Calculated properties

Formula & Symmetry & System & Functional & Calculated min. direct gap [eV] \\
\hline
Ba2La2O5 & C2/m & on the lattice of Ba2Y2O5 & optB86b-vdW+U & 2.768 \\
Al$_{2}$Si$_{2}$O$_{7}$ & C2/m & - & DFT-r2SCAN & 6.225 \\